Calculated properties

At the hybrid DFT (HSE06) level, a neutral Cu_i center in CuBaAs (space group P6_3/mmc) (calculated in a cell of 24 atoms) shows a density of states within about 0.4 eV of the Fermi energy of 0.212 states/eV per atom.
According to DFT (r2SCAN), Zn2AuY3 (space group P4/mmm) has a density of states within about 0.4 eV of the Fermi energy of 0.664 states/eV per atom.
At the HSEsol level, Mn2Li4Br7Cl (space group Imm2) (middle one of the dopant pairs) (remark: doubtful: it includes the strain energy of another functional's geometry) shows a pair interaction energy (negative = attractive) of -0.012 eV.
At the DFT (PBEsol) level, H3GaNF3 (space group Aem2) shows a formation enthalpy of -1.63 eV atom⁻¹.
According to PET-OMAD-S (machine-learned potential), an Ag_Au center in Sn4AuPd6Cu (space group P-3m1) (substitution level 1/4) has a substitution energy E_sub of -0.03 eV.
At the DFT-LDA level, ReRb2Br6(111) surface (space group Fm-3m) (thickness t = 12.1 Å) (remark: not the ground state; doubtful: it includes the strain energy of another functional's geometry) shows a surface energy per unit area of 0.11 J m⁻².
According to r²SCAN+D3(BJ), a Hf_Ti center in 1T-TiSe2 (substitution level 1/9) has a lattice parameter along the a axis of 3.560 Å, a c-axis lattice parameter of 6.069 Å, a ⟨dNN⟩ (dopant site, 6-fold coordination) of 2.629 Å and a volume change per atom of 1.851 %.
At the r²SCAN+D3(BJ) level, a sheet of InGa3Se3S (space group Pm) (2 layers) shows a computed energy band gap of 1.87 eV.
According to DFT (r2SCAN), a (100) film of Co3Pt2Ni4 (about 11 Å thick (on the ordered crystal's own axes), with Cu for the outermost Ni) has a total magnetic moment per atom of 1.04 Bohr magnetons per atom.
According to PET-OMAD-S (machine-learned potential), AlTaB(001) surface (space group Cmcm) (thickness t = 4.6 Å) has a surface energy per unit area of 2.74 J m⁻².
According to hybrid DFT (HSE06), ordered Mg0.5Hg0.5Se(110) surface (space group I-42d) (thickness t = 8.5 Å) has an ionisation energy of 6.38 eV.
According to hybrid DFT (HSE06), Nb5Ta8 (space group P-1) (remark: doubtful: it includes the strain energy of another functional's geometry) has a formation enthalpy of -0.01 eV atom⁻¹.
At the SOGGA level, a Sb_Mo center in MoHfO4 (space group I4_1/amd) (substitution level 1/4) shows a net magnetic moment of the simulation cell (spin only) of 5.001 μ_B and a maximum atom-resolved spin moment of 1.691 μ_B.
At the HISS level, Bi4Sc2Ba3(010) surface (space group C2/m) (thickness t = 4.9 Å) shows an ionisation energy of 3.95 eV.
According to DFT (r2SCAN), a slab cut parallel to the (010) plane of AgFeY3 (film thickness ~8 Å, plane indexed on the ordered lattice, Au replacing the outermost Ag atoms) has a density of states within about 0.2 eV of the Fermi energy of 0.883 states/eV per atom, a spin polarisation near the Fermi level of -10.12 % and a maximum atom-resolved spin moment of 2.457 μ_B.
At the hybrid DFT (HSE06) level, K2AgAuZrTe4 (space group C222) shows a bulk modulus B0 of 20 GPa.
At the hybrid DFT (HSE06) level, SnCaLi (space group P-6m2) shows a computed energy band gap of 0.00 eV.
At the DFT (PBEsol) level, Cu2Sc3(101) surface (space group P4/mmm) (thickness t = 12.6 Å) shows a surface energy per unit area of 1.63 J m⁻².
According to PET-OMat-S (machine-learned potential), a neutral Vac_Ir center in IrAsTe (space group P2_1/c) (vs. pure elements, 24 atoms/cell) has a formation energy E_f of 2.74 eV.
At the EAM (force field) level, the (11-20) surface of PdAg (space group P-6m2) (7.0 Å film) shows a surface energy per unit area of 1.38 J m⁻².
At the r²SCAN+rVV10 level, a W_Pt center in Cr3Si-type PtV3 (substitution level 1/8) shows a substitution energy E_sub of 1.22 eV.
At the DFT (PBEsol) level, Al4CaSr3O10 (space group P1) shows a V/N of 12.1 Å3/atom.
At the DFT-LDA level, a neutral Vac_Ti center in Ti3ZrN (space group Pm-3m) (calculated in a cell of 40 atoms) shows a density of states within about 0.4 eV of the Fermi energy of 1.040 states/eV per atom.
According to r²SCAN-L, ZrFeNi2Pd2 (space group Imm2) has a total magnetic moment per atom of 0.58 Bohr magnetons per atom.
At the DFT (r2SCAN) level, Al2In3AsSb4 (space group I-4m2) shows a V/N of 31.3 Å3/atom.
According to vdW-DF2, a sheet of KSnFBr2 (space group P21/m) (2 layers) has a hole conductivity effective mass (directional harmonic mean) of 1.213 m₀.
At the hybrid DFT (HSE06) level, Ga2InAlP3Sb (space group Pm) shows a computed energy band gap of 0.51 eV.
At the AM05 level, a slab cut parallel to the (110) plane of NbTaSi (approximately 9 Å in thickness, {112}-oriented with respect to the parent tetragonal axes) shows a workfunction of 3.70 eV.
According to HSE12, Cs5AuBr4 (space group I4/mmm) has a computed minimum direct band gap of 3.471 eV and a hole conductivity effective mass (directional harmonic mean) of 0.932 m₀.
At the SG4 level, a Fe_Al center (site 2 of 2) in Zr2Al4C5 (space group R-3m) (substitution level 1/12) shows a density of states within about 0.4 eV of the Fermi energy of 0.179 states/eV per atom.
At the mBEEF level, Al2Hf3 (space group P4_2/mnm) (remark: doubtful: it includes the strain energy of another functional's geometry) shows a formation enthalpy of -0.33 eV atom⁻¹.
According to LDA (VWN), Fr3OI(10-10) surface (space group P6_3/mmc) (thickness t = 14.1 Å) (remark: doubtful: it includes the strain energy of another functional's geometry) has a surface energy per unit area of 0.13 J m⁻².